{"compound": "dissociation of MoFCl₄ into MoCl₄ and F in the gas phase", "method": "PBE0-D3(BJ)//ωB97X-D3(BJ)", "remark": "not checked against measurements", "bond dissociation energy (BDE) at 0 K [eV]": 3.23}
{"compound": "H₂Se/NiSi(010) adsorption system, bare substrate, Pnma axes with b < a and b < c", "system": "coverage 0.89 per nm², intact", "method": "r2SCAN+rVV10", "remark": "the thin slab distorts; the surface is metastable, as it has a lower form; at best metastable, as a reacted form is lower in r2SCAN+rVV10", "shortest Se(adsorbate)-Ni(surface) bond length [Å]": 2.42, "maximum change in Se–H bond length upon adsorption [Å]": 0.021}
{"compound": "Al", "space_group": "Fm-3m", "system": "Ag migration by the vacancy mechanism, path: the lowest for long-range travel, on Al's site, paired with a vacancy of Al", "method": "DFT-r2SCAN", "remark": "the same calculation in PBEsol missed its lab check", "migration volume ΔV_m = ∂E_m/∂P [Å³]": 3.8, "minimum ∂E_m/∂ε_biax over orientations, (111) plane, tensile strain positive [meV/%]": -28, "strain derivative of the migration barrier for biaxial strain in the (111) plane (tensile positive), maximum over orientations [meV/%]": -22, "lower limit over orientations of the slope of hopping barrier versus tensile strain, uniaxial loading along [100] [meV/%]": -52, "(∂E_m/∂ε)_max over orientations, uniaxial stress along [100], tension positive [meV/%]": 15}
{"compound": "aqueous conversion of [VOCl(OH)2(H2O)]⁻ (trigonal bipyramidal, doublet) to [VOCl(OH)2]⁻ (tetrahedral, doublet)", "system": "balanced by liquid water", "method": "PBE0-D3(BJ)/SMD//B3LYP-D4 with no outer waters", "remark": "not checked against measurements", "Gibbs energy change under standard-state conditions at 25 °C [kJ/mol]": 11.0}
{"compound": "Nb₇B₆C₃", "space_group": "Cmmm", "system": "r2SCAN structure, axes a < c < b", "method": "PBEsol + Boltzmann transport with a constant mean free path", "remark": "not checked against measurements", "transverse ordinary magnetoresistance Δρ/ρ_0 (three-axis mean, B × mean free path = 100 T·nm) [%]": 5.5, "transverse ordinary magnetoresistance Δρ/ρ_0 (three-axis mean, B × mean free path = 1000 T·nm) [%]": 110, "ordinary (orbital) longitudinal magnetoresistance averaged over three axes at a field–mean-free-path product of 100 T nm [%]": 2.5, "ordinary (orbital) longitudinal magnetoresistance averaged over three axes at a field–mean-free-path product of 1000 T nm [%]": 27}
{"compound": "gas-phase dissociation Si(iBu)Cl2 → Si(iBu)Cl + Cl", "method": "B2GP-PLYP-D3(BJ)//ωB97X-D3(BJ)", "remark": "not checked against measurements", "bond dissociation energy (BDE) at 0 K [eV]": 3.41}
{"compound": "beta-trisilicon tetranitride", "system": "complex of carbon on the silicon site and phosphorus on the silicon site (CSi–PSi), charge 0, spin 1/2, about C1 symmetry", "method": "r2SCAN on HSE06 geometries", "integrated spin density summed over all C sites [electrons]": 0.66, "integrated spin density summed over all N sites [electrons]": 0.18, "integrated spin density summed over all P sites [electrons]": 0.01, "integrated spin density summed over all Si sites [electrons]": 0.15}
{"compound": "the product complex of the gas-phase reaction Hf(N(CH3)2)3Cp + HOSiH2OSiH2OH → Hf(OSiH2OSiH2OH)(N(CH3)2)3 + CpH", "system": "singlet; second reactant: a molecular model of a pair of neighbouring silanols; surface modeled: silica", "method": "PW6B95-D3(BJ)//ωB97X-D3(BJ)", "remark": "not checked against measurements", "enthalpy change from the free reactants at 298 K [kJ/mol]": -71.6}
{"compound": "the gas-phase dissociative ionization e⁻ + Ir(acac)(C2H4) → Ir(C2H4)⁺ + acac + 2 e⁻", "system": "acac: acetylacetonato", "method": "PBE0-D3(BJ)//ωB97X-D3(BJ)", "remark": "not checked against measurements", "thermodynamic threshold energy at 0 K [eV]": 11.17}
{"compound": "bare (0001) surface of α-Al₂O₃", "system": "O atom (bonded to H and C, and to Al of the surface) of intact adsorbed MeOH, coverage 0.73 per nm²", "method": "r2SCAN ΔSCF on r2SCAN+rVV10 geometries", "remark": "not checked against measurements", "ΔBE(O 1s) vs. O bonded to H and C in MeOH(g) [eV]": 1.22, "initial-state part of the O 1s shift (relative to O bonded to H and C in gaseous MeOH) [eV]": 2.58, "final-state (screening) part of the O 1s shift (relative to O bonded to H and C in gaseous MeOH) [eV]": -1.36}
{"compound": "columbium", "space_group": "Im3̄m", "system": "exchange of a solute Mo atom with a neighboring Nb vacancy, 2.86 Å jump with fractional vector 0.5, 0.5, 0.5", "method": "RPBE", "remark": "not checked against measurements", "migration energy E_m [eV]": 0.87}
{"compound": "Si₂N₂O on (001) silicon", "system": "Si dangling bond (backed by three Si, a centre of the Pb family) near the interface, 0.8 Å into the Si from interface 1, total charge +1, reaction: Si-H → bare Si + H in a nearby bond", "method": "DFT-HSE06", "remark": "one path at one site in one model; this method missed its lab check", "reverse reaction barrier [eV]": 0.87}
{"compound": "gaseous GaCl2(Me-amd)", "system": "name: dichloro(N,N'-dimethylacetamidinato)gallium", "method": "B2GP-PLYP-D3(BJ)//ωB97X-D3(BJ)", "remark": "not checked against measurements", "vertical IP [eV]": 8.65, "ionization energy (adiabatic) [eV]": 8.30, "adiabatic electron affinity (rearranged anion) [eV]": 0.32, "vertical detachment energy of the isomerized anion [eV]": 2.98}
{"compound": "Ca-doped tetragonal (P42/nmc) Hf₀.₅Zr₀.₅O₂ with Ca on 3.12% of cation sites and compensating vacancies on 1.56% of O sites", "system": "clamped to the polar phase's (001) plane at -2% biaxial strain, in its own lowest orientation, one quasi-random Zr16Hf15CaO63 cell", "method": "r2SCAN+rVV10", "⟨Z*⟩ of Ca [e]": 2.54, "⟨Z*⟩ of Hf [e]": 5.27, "⟨Z*⟩ of Zr [e]": 5.39, "⟨Z*⟩ of O [e]": -2.66}
{"compound": "bare, unpassivated (110) RuAl", "system": "surface Ru atom (bonded to 6 Al and 4 Ru, and to Si and Br of the adsorbate; 0.2 Å above the adsorbate-free surface's top heavy atom) beside reacted SiBr4 (split into BrSi (on Ru), 2 × Br (on Al and Ru) and Br (on Ru)), coverage 1.00 per nm²", "method": "PBEsol ΔSCF on r2SCAN+rVV10 geometries", "remark": "its lab check passed, but had no case like this; its calibration, in a metal, may not carry over; other products may be lower", "Ru 3d5/2 BE (vs. E_F, one-point calibration to experiment) [eV]": 279.06}
{"compound": "bond scission in a free Zn(OSiH₃) molecule yielding Zn and SiH₃O", "method": "CCSD(T)//ωB97X-D3(BJ)", "remark": "not checked against measurements", "bond dissociation energy (BDE) at 0 K [eV]": 2.21}
{"compound": "gaseous CaI2", "method": "PBE0-D3(BJ)", "central-atom-to-ligand Ca-I distance [Å]": 2.820, "IAO atomic charge at the Ca center [e]": 1.72, "central-atom Ca charge from Bader charge analysis [e]": 1.57}
{"compound": "reaction SiBr2N(CH3)2* → SiBrN(CH3)2* + Br* on Si-terminated ZrSi2(021) (axes c < a < b)", "method": "harmonic transition-state theory on RPBE//rev-vdW-DF2", "remark": "no saddle, as the path falls straight to the products", "log₁₀ of the forward rate constant k_f (s⁻¹) at 200 °C": 11.0, "log₁₀ of the forward rate constant k_f (s⁻¹) at 300 °C": 11.3, "log₁₀ of the forward rate constant k_f (s⁻¹) at 400 °C": 11.5, "log10 k_b (s⁻¹ per site, unit coverages) at 300 °C": 4.1}
{"compound": "an isolated pair of neutral Zr and Ba atoms", "system": "lowest electronic state found, relative to the separate atoms", "method": "scalar-relativistic Hartree-Fock", "remark": "not checked against measurements", "interaction energy ΔE_int at 0.35 Å [eV]": 8527.2, "interaction energy ΔE_int at 0.4 Å [eV]": 5864.7, "interaction energy ΔE_int at 0.45 Å [eV]": 4220.4, "interaction energy ΔE_int at 0.5 Å [eV]": 3140.0, "interaction energy ΔE_int at 0.6 Å [eV]": 1810.9, "interaction energy ΔE_int at 0.7 Å [eV]": 1061.3}
{"compound": "missing O atom with F added, near the boundary of amorphous HfO₂ on amorphous InGa₃Zn₂O₈", "system": "0.1 Å into the amorphous HfO2 from interface 2", "method": "DFT-HSE06", "remark": "one site in one model; shallow levels aren't counted", "stable charge q between the valence and conduction band edges of a-InGa₃Zn₂O₈ [e]": 1}
{"compound": "lanthanum-doped wurtzite AlN (8.33% of cation sites)", "system": "(0001) film at +3% biaxial strain, one quasi-random Al44La4N48 cell, uniform polarization reversal through the layered hexagonal structure", "method": "DFT (LDA)", "remark": "not checked against measurements", "polarization switching barrier [meV per formula unit]": 230.4, "end-point energy difference of the switching path (final minus initial) at fixed dopant arrangement [meV per formula unit]": 0.9, "c-axis spontaneous polarization, half the polarization change on switching [μC cm⁻²]": 112.8}
{"compound": "clean Si(100)-p(2×2) surface with asymmetric dimers", "system": "Cl atom (bonded to Si of the surface) of reacted SiCl2 (split into ClSi (on Si) and Cl (on Si)), coverage 0.85 per nm²", "method": "HSE06 ΔSCF on r2SCAN+rVV10 geometries", "remark": "not checked against measurements; other products may be lower", "chemical shift ΔE_b of the chlorine 2p3/2 binding energy relative to chlorine bonded to silicon in SiCl₂ vapour [eV]": -2.12}
{"compound": "HfO₂ (polar orthorhombic, Pca2_1) co-doped with La on 3.12% and Sc on 3.12% of cation sites, with charge-compensating vacancies on 1.56% of the O sublattice", "system": "stress-free, one quasi-random Hf30LaScO63 cell, uniform polarization reversal with oxygen crossing the cation planes, through Pbcm", "method": "HSE06 on r2SCAN+rVV10 geometries", "remark": "not checked against measurements", "polarization switching barrier [meV per formula unit]": 183.9}
{"compound": "gaseous Ge(OEt)4", "system": "name: tetraethoxygermane", "method": "ωB97M-V//ωB97X-D3(BJ)", "remark": "the ion is at best metastable", "O 2p contribution to the orbital occupied by the extra electron at the optimized anion geometry [%]": 34, "Ge 4p contribution to the orbital occupied by the extra electron at the optimized anion geometry [%]": 26, "Ge 4s contribution to the orbital occupied by the extra electron at the optimized anion geometry [%]": 26, "C 2p contribution to the orbital occupied by the extra electron at the optimized anion geometry [%]": 5, "RMS radius of the excess-electron orbital in the relaxed anion [Å]": 1.9}
{"compound": "O(2×1)/Mo(110) with threefold-hollow adsorption at θ_O = 0.5", "system": "surface Mo atom (bonded to 2 O, H and 10 Mo; 1.1 Å below the adsorbate-free surface's top heavy atom) beside the adsorbed product of the step NH3 → NH2* + H* (NH3 dissociates at a bond to H), coverage 0.89 per nm²", "method": "r2SCAN on r2SCAN+rVV10 geometries", "remark": "the product may have lower forms", "ground-state partial charge on Mo from Bader analysis [e]": 0.73, "final-state Bader charge of Mo, including the core-hole charge [e]": 0.26}
{"compound": "LaCu2Sn2", "space_group": "P4/nmm", "system": "r2SCAN structure", "method": "HSE06 + Boltzmann transport with a constant mean free path", "remark": "the same calculation in r2SCAN missed its lab check", "effective carrier density derived from the magnitude of the averaged Hall coefficient at 295 K [×10²² cm⁻³]": 1.21, "Hall mobility per nm of mean free path at 295 K [cm²/Vs]": 2.85}
{"compound": "scandium-doped wurtzite GaN (29.2% of cation sites)", "system": "stress-free, one quasi-random Ga34Sc14N48 cell, lowest unconstrained path found for polarization reversal in 48 formula units", "method": "DFT-r2SCAN", "remark": "not checked against measurements", "polarization switching barrier [meV per formula unit]": 83.6}
{"compound": "gaseous BH", "system": "name: boron monohydride", "method": "ωB97M-V//ωB97X-D3(BJ)", "vertical IP [eV]": 9.74, "ionization energy (adiabatic) [eV]": 9.74}
{"compound": "amorphous SiO2 with one OH group to six Si (modelled as Si36O75H6)", "system": "one HF molecule, at one cell's bottleneck, in a ring of 9 Si and 9 O atoms, centred 2.63 Å from the nearest atom of the undisturbed glass, closest contact H to O 1.72 Å", "method": "r2SCAN+rVV10", "remark": "the glass is a bond-switching model; a lower path may be missing", "hop length d over the migration barrier [Å]": 3.0, "maximum net displacement of a glass atom in the jump over the barrier [Å]": 0.2, "diffusion barrier of that individual hop from its less stable site, with coarser settings [eV]": 0.03, "energy barrier for that single jump from its lower-energy side at coarser settings [eV]": 0.06}
{"compound": "ring ligand loss from adsorbed Ti(cyclo[CCHCHCHCHCH]) to give Ti* and cyclo[CCHCHCHCHCH]* on the Al termination of Al₃Ti(110)", "method": "harmonic transition-state theory on r2SCAN+rVV10//rev-vdW-DF2", "remark": "the same calculation in rev-vdW-DF2 missed its lab check on barriers; the saddle has no imaginary mode on a rigid slab; the program warned about an electronic state", "log10 k_b (s⁻¹ per site, unit coverages) at 300 °C": 9.6}
{"compound": "adlayer of dmpd on Ru(10-15)", "system": "1.69 nm² cell, dmpd: 2,4-dimethylpentadienyl", "method": "r2SCAN+rVV10//rev-vdW-DF2", "remark": "not checked against measurements", "average formation energy per adsorbed species at 0.6 per square nanometre, relative to CH₄ and H₂ in the gas phase [eV]": 3.54, "average formation energy per adsorbed species at 1.2 per square nanometre, relative to CH₄ and H₂ in the gas phase [eV]": 3.73, "average formation energy per adsorbed species at 1.8 per square nanometre, relative to CH₄ and H₂ in the gas phase [eV]": 4.18, "average formation energy per adsorbed species at 2.4 per square nanometre, relative to CH₄ and H₂ in the gas phase [eV]": 4.69}
{"compound": "cluster of 2 Cu atoms on graphene", "system": "lowest form found, unreacted with the surface", "method": "rev-vdW-DF2", "remark": "the same calculation in r2SCAN+rVV10 missed its lab check", "energy gain per atom on clustering of isolated adatoms (positive if clustering is favorable) [eV]": 1.11, "detachment energy of one atom to an isolated adatom [eV]": 2.21, "E/atom above the bulk metal [eV]": 2.09, "average energy per atom needed to remove all atoms of the cluster from the surface to vacuum as free atoms [eV]": 1.51}